{"compound": "Ba2Cu3NiP8", "space_group": "P-4m2", "method": "PET-OMat-S (machine-learned potential)", "G_VRH [GPa]": 38.33, "modulus of elasticity (Hill average) [GPa]": 100.0, "frequency of the highest optical mode at Γ in the computed cell [cm^-1]": 462.1, "energy relative to the composition-weighted average of BaNi2P4 and BaCu2P4 in their I4/mmm forms [meV/atom]": -0.759, "Poisson's ratio ν_H in the Hill approximation": 0.304, "polycrystalline longitudinal elastic wave velocity v_l [km/s]": 5.304}
{"compound": "V3Ni", "space_group": "Pm-3n", "system": "Nb substituting for V, 1 in 24", "method": "HSE06", "substitution energy E_sub [eV]": 0.4}
{"compound": "Hf2MnIr", "space_group": "Fm-3m", "system": "neutral Mn vacancy, 32-atom cell, from the pure elements", "method": "AM05", "remark": "doubtful: it includes the strain energy of another functional's geometry", "energy of formation [eV]": 0.8}
{"compound": "cubic ZrCuGa", "space_group": "F-43m, No. 216", "system": "neutral missing copper atom, calculated in a cell of 48 atoms", "method": "r²SCAN", "average outward displacement of the defect's nearest neighbors [Å]": -0.085, "largest atomic shift in the host crystal [Å]": 0.242}
{"compound": "Ti5Ni3", "space_group": "P4/mmm", "method": "HSE06", "density of states within about 0.2 eV of the Fermi energy [states/eV per atom]": 0.637}
{"compound": "monoclinic Mg2CdSe3", "space_group": "Cc, No. 9", "system": "(0 1 0) slab, 6.3 Å thick film", "method": "r²SCAN", "surface energy [J m-2]": 0.5}
{"compound": "triclinic Li2TlMnBr6", "space_group": "P-1, No. 2", "system": "(1 0 0) slab, 15.6 Å thick film", "method": "HSE06", "magnetic moment per atom [Bohr magnetons per atom]": 0.4}
{"compound": "rhombohedral Hf5TiN6", "space_group": "R32, No. 155", "system": "lead dopant on a hafnium site (site 1 of 2), substitution level 1/20", "method": "PBEsol", "density of states within about 0.4 eV of the Fermi energy [states/eV per atom]": 0.283}